Calculated properties

GaAl3N2P2 (Pm), +4.5% uniaxial strain along [001], other dimensions held by HSE06 hybrid DFT => theoretical smallest direct gap 1.387 eV
YTi2N3 (P-3m1) by vdW-DF2 => elastic constant C33 393.1 GPa, elastic constant C44 141.7 GPa, Poisson's ratio (Hill average) 0.230, longitudinal speed of sound in a polycrystal 8.357 km/s, transverse speed of sound in a polycrystal 4.951 km/s, elastic Debye temperature 719.4 K
Pt3ZrSi2 (P6/mmm), fixed ZrCo3Si2 cell by DFT (PBEsol) (remark: without LO-TO splitting) => top optical phonon 674 cm-1
HgP2 (P63/mmc) by DFT-LDA (remark: doubtful: it relaxed to a cell whose proportions differ from the given one's by over 8%) => volume 20 Å³/atom
PdMg5 (P-62m) by r²SCAN+D3(BJ)-ATM => density of states within about 0.2 eV of the Fermi level 0.353 states/eV per atom
GaBiO3 (Cm), under an applied pressure of 6 GPa by r2SCAN meta-GGA (remark: doubtful: two programs disagree under PBEsol) => static permittivity 67
Zr2Hf2CN3 (P3m1) by DFT (PBEsol) => density of states within about 0.2 eV of the Fermi level 0.256 states/eV per atom, shear modulus (Hill average) 160.2 GPa, Young's modulus (Hill average) 398.3 GPa, elastic constant C11 501.8 GPa, elastic constant C12 154.8 GPa, elastic constant C13 114.7 GPa
Zn2SeTe (I-42d) by DFT-LDA => hole mass (harmonic mean over directions) 0.222 m_e, shear modulus (Hill average) 28.66 GPa, Young's modulus (Hill average) 74.59 GPa, elastic constant C11 86.93 GPa, elastic constant C12 50.20 GPa